Task: estimate the rev-vdW-DF2 result for an ordered monolayer of the sulfonic acid C6H6O3S (R-SO3H → RSO3* + ½ H2, R = phenyl) on clean molybdenum (110) surface (remark: not checked against measurements; a small difference, which magnifies errors).
Answer: reaction energy per added molecule (on going from 3.58 to 4.09 per nm², negative if favourable) -3.7 eV and reaction energy per added molecule (on going from 4.09 to 4.77 per nm², negative if favourable) -3.1 eV

Task: estimate the optB88-vdW on rev-vdW-DF2 geometries result for an ordered monolayer of the alcohol C8H18O (R-OH → RO* + H*, R = octyl, H* on a surface anion) on uncoated rutile-phase SnO$_2$(110) (remark: not checked against measurements; sensitive to the slab's thickness; a small difference, which magnifies errors).
Answer: reaction energy per added molecule (on going from 2.33 to 3.11 per nm², negative if favourable) -2.2 eV

Q: What does optB88-vdW on rev-vdW-DF2 geometries give for an ordered monolayer of the thiol C6H6S (R-SH → RS* + H*, R = phenyl, H* on a surface anion) on bare rutile GeO2(110) (remark: not checked against measurements; sensitive to the slab's thickness; a small difference, which magnifies errors; at one density or more, not every molecule is bonded to the surface; at one density or more, protons moved, so the layer isn't quite the equation's product)?
A: The reaction energy per added molecule (on going from 3.74 to 4.20 per nm², negative if favourable) is -1.6 eV.

Task: estimate the optB88-vdW on rev-vdW-DF2 geometries result for an ordered monolayer of the carboxylic acid C12H22O2 (R-COOH → RCOO* + ½ H2, R = undec-10-enyl) on clean cobalt (0001) surface (remark: not checked against measurements; a small difference, which magnifies errors).
Answer: reaction energy per added molecule (on going from 3.81 to 4.76 per nm², negative if favourable) -2.4 eV and reaction energy per added molecule (on going from 4.76 to 5.44 per nm², negative if favourable) -1.9 eV

Task: estimate the rev-vdW-DF2 result for an ordered monolayer of the sulfonic acid C10H5F17O3S (R-SO3H → RSO3* + ½ H2, R = 1H,1H,2H,2H-perfluorodecyl) on clean tantalum (110) surface (remark: not checked against measurements; a small difference, which magnifies errors).
Answer: reaction energy per added molecule (on going from 2.61 to 3.26 per nm², negative if favourable) -3.6 eV and reaction energy per added molecule (on going from 3.26 to 3.72 per nm², negative if favourable) -2.5 eV

Q: What does r2SCAN+rVV10 on rev-vdW-DF2 geometries give for an ordered monolayer of the carboxylic acid C5H10O2 (R-COOH → RCOO* + H*, R = butyl, H* on a surface anion) on bare tetragonal SrTiO3(001), SrO-ended (remark: not checked against measurements; a small difference, which magnifies errors)?
A: The reaction energy per added molecule (on going from 3.30 to 4.95 per nm², negative if favourable) is -1.8 eV.

Task: estimate the rev-vdW-DF2 result for an ordered monolayer of the phosphonic acid C6H7O3P (R-PO(OH)2 → RPO3H* + H*, R = phenyl, H* on a surface anion) on uncoated AlN(10$\bar{1}$0) substrate (remark: not checked against measurements; a small difference, which magnifies errors; at one density or more, protons moved, so the layer isn't quite the equation's product; at one density or more, the molecules pull a cation off the surface, and may etch it).
Answer: reaction energy per added molecule (on going from 3.24 to 4.32 per nm², negative if favourable) -3.1 eV

Task: estimate the optB88-vdW on rev-vdW-DF2 geometries result for an ordered monolayer of the carboxylic acid C13H23F3O2 (R-COOH → RCOO* + ½ H2, R = 12,12,12-trifluorododecyl) on clean iridium (111) surface (remark: not checked against measurements; a thicker slab probably binds a little more strongly; a small difference, which magnifies errors).
Answer: reaction energy per added molecule (on going from 3.14 to 3.93 per nm², negative if favourable) -2.5 eV and reaction energy per added molecule (on going from 3.93 to 4.49 per nm², negative if favourable) -2.5 eV